Au3Pd7 in C2/m / r2SCAN meta-GGA / mean Pd-site bond distance (CN = 12) 2.808 Å
Pd2Pt3Fe2 in C2/m / DFT (PBEsol) / mean Pd-site bond distance (CN = 12) 2.716 Å
NiCo8Pd2 in C2/m / r2SCAN meta-GGA / mean Pd-site bond distance (CN = 12) 2.604 Å
PdNb in P2/m / r2SCAN meta-GGA / mean Pd-site bond distance (CN = 12) 2.835 Å
Sn2CuPd2Ni3 in Pm / r2SCAN meta-GGA / mean Pd-site bond distance (CN = 12) 2.715 Å
Ni5PtPd4 in C2/m / DFT (PBEsol) / mean Pd-site bond distance (CN = 12) 2.626 Å